{"formula": "(10-10) hexagonal CrGe surface", "sg": "P6/mmm", "case": "thickness t = 14.3 Å", "xc": "DFT (LDA)", "remark": "doubtful: it includes the strain energy of another functional's geometry", "surface energy [J/m2]": 2.11}
{"formula": "(100) tetragonal CuTiGe surface", "sg": "I4/mmm", "case": "thickness t = 10.8 Å", "xc": "r²SCAN+SOC", "remark": "doubtful: it includes the strain energy of another functional's geometry", "surface energy [J/m2]": 2.20}
{"formula": "Rb2CaCl2I2", "sg": "I4/mmm", "case": "(100) surface, 10.6 Å film", "xc": "optB88-vdW", "remark": "doubtful: it includes the strain energy of another functional's geometry", "surface energy [J/m2]": 0.31}
{"formula": "ThSe", "sg": "Pm-3m", "case": "(110) surface, 15.3 Å film", "xc": "r²SCAN+SOC", "surface energy [J/m2]": 1.09}
{"formula": "(11-20) hexagonal ZrIrAs surface", "sg": "P-6m2", "case": "thickness t = 10.8 Å", "xc": "PET-MAD-S 1.6 (machine-learned potential)", "surface energy [J/m2]": 1.61}
{"formula": "(110) tetragonal Ti2TaIr surface", "sg": "P4/mmm", "case": "thickness t = 6.5 Å", "xc": "hybrid DFT (HSE06)", "remark": "doubtful: it includes the strain energy of another functional's geometry", "surface energy [J/m2]": 2.43}
{"formula": "(001) orthorhombic Ca6Zn5Sn surface", "sg": "Immm", "case": "thickness t = 7.7 Å", "xc": "DFT (LDA)", "surface energy [J/m2]": 1.05}
{"formula": "CsClF", "sg": "I4/mmm", "case": "(110) surface, 6.0 Å film", "xc": "DFT-PBEsol", "surface energy [J/m2]": 0.09}
{"formula": "(11-20) rhombohedral PtAu3 surface", "sg": "R-3m", "case": "thickness t = 4.3 Å", "xc": "EAM (force field)", "surface energy [J/m2]": 0.75}
{"formula": "(100) tetragonal PtNi3Al4 surface", "sg": "I4/mmm", "case": "thickness t = 8.2 Å", "xc": "hybrid DFT (HSE06)", "remark": "doubtful: it includes the strain energy of another functional's geometry", "surface energy [J/m2]": 1.56}
{"formula": "Ba4SbBr5", "sg": "C2/m", "case": "(110) surface, 19.0 Å film", "xc": "DFT (LDA)", "remark": "doubtful: it includes the strain energy of another functional's geometry", "surface energy [J/m2]": 0.36}
{"formula": "CaRhSiN", "sg": "P4/nmm", "case": "(100) surface, 3.9 Å film", "xc": "GAM", "remark": "doubtful: it includes the strain energy of another functional's geometry", "surface energy [J/m2]": 1.11}
{"formula": "YNi2Zn4", "sg": "I4/mmm", "case": "(101) surface, 11.7 Å film", "xc": "PET-OMat-S (machine-learned potential)", "surface energy [J/m2]": 1.39}
{"formula": "Ra2TeH2", "sg": "I4/mmm", "case": "(101) surface, 8.5 Å film", "xc": "TPSS", "remark": "doubtful: it includes the strain energy of another functional's geometry", "surface energy [J/m2]": 0.41}
{"formula": "(0001) rhombohedral Ti2W3 surface", "sg": "R-3m", "case": "thickness t = 13.7 Å", "xc": "MACE-MPA-0 (machine-learned potential)", "surface energy [J/m2]": 2.70}
{"formula": "(110) orthorhombic IrRh surface", "sg": "Pmmn", "case": "thickness t = 6.6 Å", "xc": "DFT (LDA)", "remark": "doubtful: it includes the strain energy of another functional's geometry", "surface energy [J/m2]": 2.95}